Calculated properties

formula	space group	method	result
orthorhombic Bi₂IrBa	Cmcm	r²SCAN+rVV10	Ir–Bi nearest-neighbor distance 2.65 angstrom; Ba–Bi nearest-neighbor distance 3.66 angstrom
trigonal TlYS₂O₈	P3̄m1	r²SCAN + SOC	SOC-induced valence-band spin splitting 0.00 meV; spin-splitting parameter α of the valence band 0.00 eV Å; spin splitting of the conduction band 0.00 meV; CB spin-splitting coefficient α 0.00 eV Å